DFT results

Formula, System, Method, Remark, "Core-level C 1s binding energy (from the vacuum level of the adsorbate-free surface, calibrated to one measured line) [eV]"
surface-hydroxylated bixbyite-structured In2O3(111) bearing 3.4 bridge-bonded OH per nm², "C atom (in CH4InO; bonded to 3 H and In) of the adsorbed product of the step O-InMe2* + H2O → O-InMe(OH)* + CH4 (earlier: InMe3 binds at O-H and loses Me as CH4), coverage 0.56 × 10¹⁴ cm⁻²", HSE06 ΔSCF on r²SCAN+rVV10 geometries, "its lab check passed, but had no case like this; the product may have lower forms", 288.78